Simulation summary

intermediate in the gas-phase ligand-exchange reaction TaF5 + Ga(CH3)3 → Ta(CH3)F4 + Ga(CH3)2F, singlet, with both the old and the new bonds
functional: ωB97M-V//ωB97X-D3(BJ)
remark: not checked against measurements
H − H(separated reactants) at 298 K: -62.8 kJ/mol

lattice diffusion of O in Cu
functional: r2SCAN+rVV10
remark: the same calculation in r2SCAN missed its lab check
Arrhenius activation energy for diffusion, including any point-defect formation term: 0.63 eV

Bi at an Hf site in a-Hf41Si11N48, mean over sites
functional: r²SCAN
remark: not checked against measurements; a learned potential made the glass; other atoms move most in some hops; sites were chosen for an easy hop of the host's atom
activation barrier for a jump into an adjacent vacant Hf site: 0.80 eV

amorphous TiSi2O6 network, one CH4 molecule, at one cell's bottleneck, in a ring of 4 Ti, 4 Si and 8 O atoms, centred 1.79 Å from the nearest atom of the undisturbed glass, closest contact H to O 2.20 Å
functional: rev-vdW-DF2 on r2SCAN+rVV10 geometries
remark: not checked against measurements; a learned potential made the glass; bonds of the glass change
bottleneck energy of the easiest permeation path through the glass, relative to the permeant in vacuum: 1.91 eV
diffusion barrier (highest point on the lowest-barrier path through the glass, relative to the lowest-energy site): 2.22 eV

N diffusion along the Σ7 (321)[-111] symmetric tilt grain boundary in bcc Mo
functional: RPBE
remark: the same calculation in r2SCAN missed its lab check
solute segregation energy from the preferred site in bulk molybdenum (negative for binding): -1.59 eV

product adduct in the gas-phase ligand-exchange reaction of ReCl5 with Zn(C2H5)2 to give Re(C2H5)Cl4 and Zn(C2H5)Cl, triplet
functional: PW6B95-D3(BJ)//ωB97X-D3(BJ)
remark: not checked against measurements; strong spin-orbit coupling is left out
H − H(separated reactants) at 298 K: -196.0 kJ/mol

ZnO (zinc oxide), complex of substitutional Li on the Zn site and substitutional Na on the Zn site, charge -1, spin 1/2, about C1 symmetry, nucleus: Li with 4 O at 1.92 to 2.04 Å, part of the defect, 2.04 Å from the atom with the most spin
functional: PBEsol on HSE06 geometries
a_iso(⁷Li): -1.86 MHz
anisotropic ⁷Li hyperfine constant b (A∥ = a + 2b): 1.12 MHz
⁷Li quadrupolar coupling constant CQ: -0.11 MHz
integrated spin magnetization in the atom's Voronoi volume: -0.001 electrons

gaseous SePhCl, name: chloro(phenyl)selenium
functional: ωB97X-D3(BJ)
Se–C distance (center to ligand): 1.901 Å
r(Se-Cl): 2.169 Å
C–Se–Cl angle: 98 °